According to r2SCAN with HSE06's shift, a-Si₁₀B₃₅O₉H₄₆ (at.%, mass density 1.782 g cm⁻³) (remark: a learned potential made the glass; this method failed a lab check: refractive index) has a refractive index (633 nm) of 2.257.

According to r2SCAN with HSE06's shift, a-B₁₇H₃₀N₃₈Si₁₅ (mass density 1.950 g cm⁻³) (remark: a learned potential made the glass; this method failed a lab check: refractive index) has a refractive index (633 nm) of 1.825.

At the r2SCAN with HSE06's shift level, a-B₄₇C₇N₄₆ (at.%, mass density 3.114 g cm⁻³) (remark: a learned potential made the glass; this method failed a lab check: refractive index) shows a refractive index (633 nm) of 2.315.

At the r2SCAN with HSE06's shift level, a-(ZnO)₀.₅₄(GeO₂)₀.₃(SnO₂)₀.₁₆ (remark: a learned potential made the glass) shows a refractive index (633 nm) of 1.950.

At the r2SCAN with HSE06's shift level, a-B₄₄C₂₁H₃₅ (mass density 2.160 g cm⁻³) (remark: a learned potential made the glass; this method failed a lab check: refractive index) shows a refractive index (633 nm) of 2.759.